First-principles data

Task: estimate the MACE-MPA-0 (machine-learned potential) result for intermetallic CoCu$_{3}$ (R$\bar{3}$m, No. 166).
Answer: elastic modulus C$_{44}$ 45.11 GPa, Poisson's ratio ν$_{H}$ in the Hill approximation 0.325, polycrystalline longitudinal elastic wave velocity v$_{l}$ 4.897 km s⁻¹, transverse wave speed c$_{T}$ in a polycrystalline solid 2.491 km s⁻¹ and elastic-constant Debye temperature T$_{D}$ 366.3 K

Task: estimate the SevenNet-0 (machine-learned potential) result for CaMnS$_{2}$ (calcium manganese sulfide) (R3m, No. 160) (remark: not the ground state).
Answer: elastic modulus C$_{44}$ 9.92 GPa, Poisson's ratio ν$_{H}$ in the Hill approximation 0.372, polycrystalline longitudinal elastic wave velocity v$_{l}$ 4.898 km s⁻¹, transverse wave speed c$_{T}$ in a polycrystalline solid 2.208 km s⁻¹ and elastic-constant Debye temperature T$_{D}$ 248.4 K

Q: What does SevenNet-l3i5 (machine-learned potential) give for YGaAl$_{2}$N$_{4}$ (yttrium gallium aluminum nitride) (P$\bar{4}$2m, No. 111)?
A: The elastic modulus C$_{44}$ is 61.05 GPa.

Task: estimate the MACE-MPA-0 (machine-learned potential) result for Pb$_{2}$CGe (P3m1, No. 156).
Answer: elastic modulus C$_{44}$ 18.32 GPa, Poisson's ratio ν$_{H}$ in the Hill approximation 0.339, polycrystalline longitudinal elastic wave velocity v$_{l}$ 2.975 km s⁻¹, transverse wave speed c$_{T}$ in a polycrystalline solid 1.469 km s⁻¹ and elastic-constant Debye temperature T$_{D}$ 168.0 K